Computed values

Within r2SCAN+rVV10, the (100) surface of RhBi4 (space group Ia-3d) is found to have an E_surf of 0.70 J/m2.
Within r2SCAN, a (100) slab of LaLuO3 (lanthanum lutetium oxide) (space group Pnma) is found to have an E_surf of 1.21 J/m2.
Within r2SCAN, the (01-1) surface of LaAgBi10Ta4O28 (space group P1) is found to have an E_surf of 0.67 J/m2.
Within r2SCAN, the (011) surface of NaLiTeS3 (space group P21/c) is found to have an E_surf of 0.20 J/m2.
Within r2SCAN, a (121) slab of Lu2Sc4WN8 (space group Cm) is found to have an E_surf of 2.02 J/m2.
The (11-20) surface of HfTi2Mo3C6 (space group P6322) was studied in r2SCAN, where its E_surf equals 2.88 J/m2.
Within r2SCAN, the (021) surface of ZrNi3Zn9 (space group C2/m) (no spin) is found to have an E_surf of 1.47 J/m2.
A (011) slab of Os2Si2TeSe (space group P21) was studied in PBEsol (remark: may be polar), where its E_surf equals 1.53 J/m2.
A (025) slab of LaSc4O6 (space group Cmcm) was studied in r2SCAN, where its E_surf equals 1.10 J/m2.
Within r2SCAN, the (201) surface of B20 CoSi (space group P213) (no spin) is found to have an E_surf of 2.27 J/m2.
Within r2SCAN, a (023) slab of Zr4GeN2 (space group Cmcm) is found to have an E_surf of 1.87 J/m2.
A (121) slab of K3LaAs2 (space group Ibam) was studied in r2SCAN (remark: perhaps lowered by a distortion), where its E_surf equals 0.31 J/m2.
Within r2SCAN+rVV10, a (010) slab of Mg30SiTe32 (space group Cm) is found to have an E_surf of 0.47 J/m2.
Within r2SCAN+rVV10, a (100) slab of RbAuSe (space group Cmcm) is found to have an E_surf of 0.28 J/m2.
Within r2SCAN+rVV10, a (0001) slab of CaSn2N2 (space group R-3m) is found to have an E_surf of 0.16 J/m2.
Within r2SCAN, a (001) slab of PdTi15Sn4O40 (space group P-1) is found to have an E_surf of 1.28 J/m2.